Q: What does HSE06-D3(BJ)//r2SCAN+rVV10 give for TiBr4 adsorbed on H/Si(100)-(2×1) at one H per dimer atom (cell footprint 1.18 nm²) (remark: not checked against measurements)?
A: The molecular ΔE_ads (negative for binding) is -0.65 eV.

Task: estimate the ωB97M-V//ωB97X-D3(BJ) result for gaseous SnCl3(SMe) (name: trichloro(methanethiolato)tin).
Answer: proportion of Cl 3p character in the extra electron's orbital in the optimised anion structure 39 %, proportion of Sn 5s character in the extra electron's orbital in the optimised anion structure 31 %, proportion of Sn 5p character in the extra electron's orbital in the optimised anion structure 17 %, proportion of S 3p character in the extra electron's orbital in the optimised anion structure 8 % and RMS radius of the excess-electron orbital in the relaxed anion 2.3 Å

Task: estimate the scalar-relativistic ωB97M-V result for an isolated pair of neutral V and Cs atoms (lowest electronic state found, relative to the separate atoms) (remark: not checked against measurements).
Answer: interaction energy at a separation of 1.3 Å 53.94 eV, interaction energy at a separation of 1.4 Å 36.46 eV, interaction energy at a separation of 1.5 Å 24.74 eV, interaction energy at a separation of 1.6 Å 16.77 eV, interaction energy at a separation of 1.8 Å 7.526 eV and interaction energy at a separation of 2 Å 3.227 eV

Task: estimate the ωB97M-V//ωB97X-D3(BJ) result for gaseous As(SiH3) (name: (silyl)arsenic).
Answer: As 4p character of the vertically ionized orbital 92 %, H 1s character of the vertically ionized orbital 6 % and root-mean-square (RMS) radius of the orbital from which the electron is removed in vertical ionization 1.6 Å

Task: estimate the HSE06 on r2SCAN geometries (VASP) result for Be substituting for In at the (111) coherent twin boundary in InP (F-43m) (rotational twin, -1 charge state, energy zero at its bulk site on the lower-energy side of the polar interface) (remark: not checked against measurements; uncertain by about 0.005 eV from the potential step across the fault).
Answer: segregation energy E_seg (negative if favourable) in locally hexagonal stacking, 1.3 Å from the fault centre on the anion-face side 0.033 eV, site energy at 2.1 Å from the fault center toward the cation face (cubic stacking) 0.016 eV and segregation energy E_seg (negative if favorable) in locally cubic stacking, 4.7 Å from the fault center on the anion-face side 0.001 eV

Q: What does r2SCAN meta-GGA give for an In atom (bonded to 6 O; 2.83 Å from the defect) at interstitial H (charge -1; as a hydroxyl; nearest metals Ga at 2.5 Å, In at 2.6 Å, Ga at 2.6 Å, In at 2.8 Å and Ga at 2.9 Å) in amorphous In-Ga oxide (In:Ga = 1:2) (remark: not checked against measurements; a learned potential made the glass; metals trap two of the electrons, and in HSE06 such forms are almost never as stable as charge +1; includes a lasting rearrangement of the glass; without the cell's charged background, about 0.2 eV higher per unit of positive charge; with the core hole its sign may differ)?
A: The initial-state ΔBE(In 1s) vs. the In mean in the defect-free film is -0.74 eV and the In 1s binding energy shift in the initial-state approximation, relative to the same atom without the defect is -0.22 eV.

Q: What does BEEF-vdW on rescaled rev-vdW-DF2 geometries give for a single Ga-for-Pd substitution in the uppermost atomic plane of Pd(100) (remark: the same calculation in rev-vdW-DF2 missed its lab check on pure metals)?
A: The substitutional impurity formation energy (μ_Ga set by gaseous GaH3 minus 3/2 H2, μ_Pd by bulk solid Pd) is -3.35 eV and the energy of the impurity at this site relative to the same kind of site 3.9 Å deep (negative means more stable here) is 0.07 eV.

Q: What does ωB97M-V//ωB97X-D3(BJ) give for gaseous SiH2(NHMe2) (name: (dimethylamine)dihydridosilicon)?
A: The cation energy change on optimisation from the neutral molecule's geometry is -0.62 eV.